DFT results

Calculations on substitutional N on an O site near the amorphous HfO2/amorphous InGa3Zn2O8 interface (0.1 Å from interface 1 in a-InGa3Zn2O8, coordinated by 2 Hf and 1 In) with HISS (remark: one site in one model; the glass itself may hold the carrier; includes a wider rearrangement of the stack; not converged with the cell's size; the same calculation in HSE06 missed its lab check) yield a (+4/+3) charge transition level above the VBM of amorphous InGa3Zn2O8 of 3.06 eV, a (+3/+2) charge transition level above the VBM of amorphous InGa3Zn2O8 of 3.48 eV and a (+2/-1) charge transition level above the VBM of amorphous InGa3Zn2O8 of 3.41 eV.

Calculations on an O atom (bonded to 2 Ga and 1 Zn; 2.95 Å from the defect) at an O vacancy (charge 0; the missing O was bonded to 3 Ga; nearest metals Ga at 1.6 Å, Ga at 1.7 Å, Zn at 3.4 Å, Zn at 3.4 Å and Ga at 3.5 Å) in a-Ga-Zn-O (cation ratio Ga:Zn = 2:1) with HSE06 on r2SCAN geometries (remark: such values missed their lab check; a learned potential made the glass; includes a lasting rearrangement of the glass) yield a C_Q (e²qQ/h) of ¹⁷O of 5.65 MHz.

Calculations on gaseous LaEt2(NH2)⁻ (doublet, anion of: amidodiethyllanthanum) with ωB97X-D3(BJ) yield a Hirshfeld charge of the lanthanum atom of 0.20 e, a q_Hirshfeld per Et ligand of -0.41 e, a Hirshfeld fragment charge of the amide (NH2) ligand of -0.37 e, a net Hirshfeld spin population at the La site of 0.89, a Hirshfeld spin population on each ethyl ligand of 0.05 and a Hirshfeld spin on NH2 of 0.01.

With PBEsol ΔSCF on r2SCAN+rVV10 geometries, we obtain for a C atom (in a molecule with no bond to the surface; bonded to 3 H and O) of intact adsorbed Hf(MeCp)2Me(OMe) on hydroxylated α-Al2O3(0001) termination with 15.3 μ-OH/nm² (areal coverage of 0.73 per square nanometer) (remark: its lab check passed, but had no case like this) a C 1s core ionization energy (relative to the vacuum level of the surface with no adsorbate, calibrated using one experimental peak) of 290.53 eV.